DFT results

1. monoclinic Nb$_{2}$Ti$_{2}$Ge$_{7}$Si in C2, no. 5, neutral missing Nb atom ($\mathrm{V_{Nb}}$) (next to 8 Ge and 2 Si), 24 atoms/cell: DFT-r2SCAN density of states within about 0.4 eV of the Fermi level 0.350 states/eV per atom
2. orthorhombic CdMo$_{4}$GeC$_{2}$ in Amm2, no. 38: DFT-PBEsol density of states within about 0.4 eV of the Fermi level 0.536 states/eV per atom
3. tetragonal Cu$_{2}$LaSb$_{2}$Se$_{2}$O$_{4}$ in I4/mmm, no. 139: rVV10 density of states within about 0.4 eV of the Fermi level 0.308 states/eV per atom
4. L12 Pt$_{3}$Co, Zn at the Co position ($\mathrm{Zn_{Co}}$), 1-in-8 replacement: DFT-HSE06 density of states within about 0.4 eV of the Fermi level 0.556 states/eV per atom, spin polarisation near the Fermi level -1.38 %, largest spin moment on one atom 2.509 μB
5. tetragonal PdTa in P4/nmm, no. 129, W at the Ta position ($\mathrm{W_{Ta}}$), 1-in-16 replacement: DFT-PBEsol density of states within about 0.4 eV of the Fermi level 0.655 states/eV per atom
6. Mg15AgSi8 in Cm: DFT-HSE06 density of states within about 0.4 eV of the Fermi level 0.191 states/eV per atom
7. Hf4Nb2TiC7 in Imm2, Ge substituting for C (site 3 of 7), 1 in 14: TM density of states within about 0.4 eV of the Fermi level 0.269 states/eV per atom
8. CuAl2O4 in I41/amd: WC density of states within about 0.4 eV of the Fermi level 0.489 states/eV per atom, spin polarisation near the Fermi level -66.60 %, largest spin moment on one atom 0.612 μB
9. tetragonal WU$_{2}$ in I4/mmm, no. 139: SOGGA density of states within about 0.4 eV of the Fermi level 2.107 states/eV per atom
10. trigonal In$_{3}$As$_{2}$Sb in P$\bar{3}$m1, no. 164, neutral Sb self-interstitial ($\mathrm{Sb_{i}}$), 24 atoms/cell: DFT-r2SCAN density of states within about 0.4 eV of the Fermi level 0.291 states/eV per atom
11. monoclinic Ni$_{7}$Sc$_{3}$P$_{4}$ in C2/m, no. 12: DFT-r2SCAN density of states within about 0.4 eV of the Fermi level 0.579 states/eV per atom
12. Eu3Pt2 in R-3: DFT-r2SCAN density of states within about 0.4 eV of the Fermi level 3.649 states/eV per atom, spin polarisation near the Fermi level 88.61 %, largest spin moment on one atom 6.892 μB
13. tetragonal BiGaNi$_{5}$ in P4/mmm, no. 123, neutral Bi-on-Ni antisite ($\mathrm{Bi_{Ni}}$) (12-fold site), 28 atoms/cell: optB86b-vdW density of states within about 0.4 eV of the Fermi level 0.587 states/eV per atom
14. tetragonal RuZr$_{2}$Ge$_{2}$ in P4/mbm, no. 127, neutral missing Ru atom ($\mathrm{V_{Ru}}$), 30 atoms/cell: DFT-PBEsol density of states within about 0.4 eV of the Fermi level 0.447 states/eV per atom
15. triclinic W$_{8}$Ta$_{4}$PS$_{19}$Se$_{4}$ in P1, no. 1: rev-vdW-DF2 density of states within about 0.4 eV of the Fermi level 0.406 states/eV per atom
16. RhIr2Te6 in C2/m: DFT (LDA) density of states within about 0.4 eV of the Fermi level 0.314 states/eV per atom
17. orthorhombic CuAgBa$_{2}$ in Pmc2$_{1}$, no. 26, La at the Ba position ($\mathrm{La_{Ba}}$) (next to 4 Ag and 3 Cu), 1-in-16 replacement: r²SCAN+SOC density of states within about 0.4 eV of the Fermi level 0.716 states/eV per atom
18. orthorhombic TiNb$_{2}$HfO$_{8}$ in Cmm2, no. 35, Bi at the Ti position ($\mathrm{Bi_{Ti}}$), 1-in-4 replacement: DFT-HSE06 density of states within about 0.4 eV of the Fermi level 0.063 states/eV per atom, spin polarisation near the Fermi level 97.88 %, net spin moment of the cell 7 μB, largest spin moment on one atom 0.809 μB
19. HfPdAu2 in Pmmn, neutral Hf-on-Au antisite, 32-atom cell: r²SCAN+rVV10+SOC density of states within about 0.4 eV of the Fermi level 0.420 states/eV per atom
20. Ag14GaSn in Amm2, neutral Ag vacancy (site 7 of 7), 32-atom cell: vdW-DF-cx density of states within about 0.4 eV of the Fermi level 0.288 states/eV per atom
21. orthorhombic PbGaPtBaGe in Aem2, no. 39: DFT-HSE06 density of states within about 0.4 eV of the Fermi level 0.315 states/eV per atom
22. tetragonal AlCuCo in I4mm, no. 107: DFT-PBEsol density of states within about 0.4 eV of the Fermi level 0.720 states/eV per atom
23. rhombohedral Ga$_{2}$In$_{2}$STe$_{3}$ in R3m, no. 160, neutral missing Te atom ($\mathrm{V_{Te}}$) (next to 6 In), 32 atoms/cell: DFT-r2SCAN density of states within about 0.4 eV of the Fermi level 0.334 states/eV per atom
24. cubic Ag$_{3}$AsSe$_{4}$ in P$\bar{4}$3m, no. 215, S at the Se position ($\mathrm{S_{Se}}$), 1-in-16 replacement: DFT-PBEsol density of states within about 0.4 eV of the Fermi level 0.476 states/eV per atom